Computed values

Formula & Symmetry & System & Method & Remark & Result \\
\hline
monoclinic ZnCu$_5$Au$_4$ (010) surface & #12 & 3.9 Å thick film & r²SCAN & - & N(E) within ~0.2 eV of E$_F$ 0.358 states/eV per atom \\
tetragonal Ir$_2$LaB$_2$C & #139 & - & r2SCAN+SOC & - & formation energy -0.65 eV/atom \\
cubic double perovskite NbAlSr$_2$O$_6$ & - & Ta on the Sr site, on 1 of 8 sublattice sites & r2SCAN+rVV10 & - & total spin magnetic moment of the cell 1 μB; largest atomic spin magnetic moment 0.412 μB \\
monoclinic Y$_6$Mg$_2$C & #12 & - & PET-MAD-S 1.6 (machine-learned potential) & doubtful; without LO-TO splitting & highest Γ-point phonon frequency 425 cm⁻¹ \\
tetragonal MnNb$_5$ (110) surface & #123 & 9.0 Å thick film & MACE-MPA-0 (machine-learned potential) & - & specific surface energy 2.02 J/m2 \\
triclinic Pb$_5$MgS$_2$Se$_4$ & #2 & neutral missing Pb atom (next to 6 Se), 36-site supercell, all Δμ = 0 relative to the elemental phases & MACE-MPA-0 (machine-learned potential) & - & formation energy E$_f$ 1.25 eV \\
monoclinic In$_2$PSb (001) surface & #11 & 10.8 Å thick film & MS0 & doubtful: it includes the strain energy of another functional's geometry & specific surface energy 0.27 J/m2 \\
monoclinic Ag$_3$CuAc$_4$O$_4$SeS$_3$ & #8 & - & GGA-PBEsol & - & mean atomic volume 19.2 Å³/atom \\